DFT results

compound	space group	theory	band gap pressure coefficient [meV/GPa]	computed volume deformation potential of the band gap aV [eV]	computed direct-gap volume deformation potential aV [eV]	log-log slope of magnetic moment versus volume	bulk modulus B [GPa]
MnSnF4	C2	r2SCAN+U+rVV10	-32.4	1.04	1.46	0.03	32.0
CoC2N4H2	Pnnm	r²SCAN	-39.6	1.38	1.38	-0.03	34.9